r2SCAN+rVV10 predicts that the etch step (*O)2SiF2 + H2O(g) → (*O)SiF2(OH) + *OH (H2O breaking the Si-O back bond; once the site has reacted with 1 HF) on α-quartz SiO2(10-10) at 7.6 vicinal silanol groups/nm² (1.31 nm² cell) (remark: this method missed its lab check on barriers; a higher saddle may lie on the way) has an E(TS) − E(adsorbed reactants) of 1.31 eV, an energy of the transition state with respect to the infinitely separated reactants of 0.55 eV and a reverse barrier height of 1.01 eV. binary-encounter-Bethe (BEB) theory on G0W0 levels//ωB97X-D3(BJ) predicts that gaseous W(CO)5(PH3) (name: pentacarbonyl(phosphine)tungsten) (remark: not checked against measurements) has an electron-impact total ionization cross section (TICS) at 50 eV of 24.4 Å², an electron-impact total ionization cross section (TICS) at 70 eV of 26.2 Å², an electron-impact total ionization cross section (TICS) at 100 eV of 25.9 Å², an electron-impact total ionization cross section (TICS) at 200 eV of 21.2 Å², an electron-impact total ionization cross section (TICS) at 500 eV of 12.8 Å² and an electron-impact total ionization cross section (TICS) at 1000 eV of 7.85 Å². DFT-HSE06 gives a vacancy–C defect pair (Va_{N}–C_{N}) in c-boron nitride (charge +1, spin 1/2, about Cs symmetry, nucleus: B with 4 N at 1.55 to 1.60 Å, 2.41 Å from the atom with the most spin) (remark: in a test radical the isotropic part was over 25% off the all-electron value) a ¹¹B isotropic HFCC of 5.54 MHz and a b(¹¹B) (A∥ = a + 2b) of 0.90 MHz. HISS predicts that a vacancy–vacancy defect pair (Va_{O}–Va_{Hf}) in m-hafnia (on the O site with 3 Hf neighbours at a mean 2.08 Å, net spin 0 μB at charge -2 and 1 μB at charge -3, in a metastable form at charge -3) (remark: the host also self-traps holes; such values missed their lab check) has a 0 K emission peak width (FWHM) for capture of a VBM hole by the -3 charge state of 0.56 eV. rev-vdW-DF2//r2SCAN+rVV10 predicts that the reaction Cl* + SiMe3* → SiMe3Cl (ligand's removal by a reducing agent's fragment; following SiMe3Cl → SiMe3* + Cl*; the grafted Si is bonded to three Ta of the surface) on clean Ta(110) (1.23 nm² cell) (remark: not checked against measurements; its electronic state is in doubt) has an energy of reaction to the adsorbed products (desorption not included) of 1.86 eV and an E_des (product) of 0.63 eV. DFT-r2SCAN predicts that a Sc–F defect pair (Sc_{Si}–F_{C}) in 4H-silicon carbide (4H polytype, charge +2, C1 symmetry) has a smallest bond length r(F–Si) at the defect centre of 1.859 angstrom and a total spin moment m_spin of 0 Bohr magnetons. DFT-r2SCAN predicts that an O atom (bonded to 3 Ga; 2.99 Å from the defect) at an O vacancy with one H 2.1 Å away (charge -1; as H on metal; the missing O was bonded to 1 In and 2 Ga; the metals nearest to the vacant site are Ga at 1.4 Å, In at 1.7 Å, Ga at 2.5 Å, Ga at 3.4 Å and Ga at 3.4 Å) in amorphous In-Ga oxide (In:Ga = 1:1) (remark: not checked against measurements; a learned potential made the glass; the structure isn't a minimum in HSE06; metals trap two of the electrons, and in HSE06 such forms are almost never as stable as charge +1; without the cell's charged background, about 0.2 eV higher per unit of positive charge; with the core hole its sign may differ) has an initial-state O 1s core-level shift (CLS) from the mean O binding energy in the defect-free film of 0.28 eV and a ΔE_B(O 1s, initial state) with respect to the same site in the defect-free cell of 0.09 eV. DFT-r2SCAN gives the metal with the most spin at an O vacancy holding one H (charge 0; with one electron trapped on metals) in amorphous multicomponent oxide with In, Ga and Zn cations in a mole ratio of 1:1:2 (remark: not checked against measurements; a learned potential made the glass; this method's Ga and In couplings were 30 to 70% too small in two measured radicals; the isotropic part lacks core polarization; such forms are almost never the stable ones; some sites may ionize in a larger cell; most sites have a separate and much higher structure than the next lower charge's) an isotropic ⁶⁹Ga hyperfine coupling, mean over 7 sites where that is Ga of 1829 MHz, a minimum Fermi contact coupling A_iso of ⁶⁹Ga over the 7 sites where that is Ga of 811 MHz, an A_iso(⁶⁹Ga), maximum over 7 sites where that is Ga of 3445 MHz and a 1σ of the isotropic ⁶⁹Ga HFC over 7 sites where that metal is Ga of 1132 MHz. PBEsol on HSE06 geometries predicts that a N–B defect pair (N_{O}–B_{Si}) in hafnon (hafnium orthosilicate) (charge +3, spin 1/2, about C1 symmetry, nucleus: Hf with 8 O at 2.06 to 2.59 Å, 3.37 Å from the atom with the most spin) has a Voronoi atomic spin population ρ of 0.019 electrons. RPBE on rescaled r2SCAN geometries gives an isolated 1.28 nm thick (0001) slab of hexagonal WC (tungsten carbide) (P-6m2) (9 atomic layers, both faces W-terminated, with 6.8 H atoms/nm² adsorbed in an ordered layer on the top face, 300 K, current along [11-20]) (remark: not checked against measurements) a G_ball/W of 6.42 G₀/nm, a specific ballistic conductance G_b/A of 0.386 ×10¹⁵ S/m², a specific ballistic conductance (G/A) divided by its bulk value of 1.41, an electrical conductivity normalized to the bulk value for the same constant relaxation time of 1.17 and a ballistic conductance relative to the clean film along the same crystal direction of 0.964. DFT-PBEsol predicts that the O adatom on the (110) surface of cubic W (tungsten) (Im-3m) (unreconstructed, with the step along [1-11], on the vicinal (5 4 -1) surface with terraces 11.6 Å wide, one O per 8.2 Å of step, with O at the step, bonded to 2 W of the terrace and 1 W of the step's edge) (remark: not checked against measurements; on a coarse k-mesh; may be a saddle) has an energy relative to the most stable step site of 0.57 eV. transition-state theory on PBEsol predicts that an adsorbed Bi monomer at a type-B step (triangular microfacet) on Rh(111) (remark: the same calculation in r2SCAN+rVV10 missed its lab check on barriers) has a single-path rate of adatom descent at the step via the hopping mechanism at 25 °C of 3.5 s⁻¹, a single-path rate of adatom descent at the step via the hopping mechanism at 100 °C of 740 s⁻¹, a single-path rate of adatom descent at the step via the hopping mechanism at 250 °C of 320000 s⁻¹ and a single-path rate of adatom descent at the step via the hopping mechanism at 400 °C of 9.4e+06 s⁻¹.